Computed values

formula & symmetry & theory & remark & energy of mixing from CdMgW2O8 and CdMgMo2O8 in the P2 structure [meV/atom] \\
\hline
ordered Cd0.5Mg0.5Mo0.5W0.5O4 & No. 3 & HSE06 & doubtful: it includes the strain energy of another functional's geometry & 2.353 \\